DFT results

compound, space group, functional, shear modulus [GPa], modulus of elasticity in tension [GPa]
N2 Zn1 Zr1, #33, r2SCAN+rVV10, 41, 112